DFT-r2SCAN run on cubic ZnCuPtMn (F-43m) finished: absorption of a small sphere in water (400 to 700 nm) = 17 μm²/μm³, absorption of a small sphere in water (700 to 1350 nm) = 4.6 μm²/μm³
DFT-r2SCAN run on Hf3Al4C6 (R-3m) finished: absorption of a small sphere in water (400 to 700 nm) = 14 μm²/μm³, absorption of a small sphere in water (700 to 1350 nm) = 6.7 μm²/μm³